Computed values

crystal  system  theory  Bader charge of the Ga atom [e]  total Bader charge of the ligands [e]  outward displacement of the Ga atom [Å]  length of the Ga atom's shortest bond to the surface [Å]  number of the Ga atom's remaining bonds to the surface
GaF3(01-12), fivefold site  top Ga atom (originally bonded to 5 F) carrying 1 OCH3 (the surface has 1 F fewer), 2.01 nm² slab cell  r2SCAN+rVV10  2.18  -0.58  0.00  1.83  4